MgYbGa4 (space group P-6m2), (11-20) surface, 4.4 Å film
functional: DFT-PBEsol
remark: doubtful: the cells may differ in a second way, such as a distortion that only some of them made, so their differences needn't come from the stated change
work function: 4.0 eV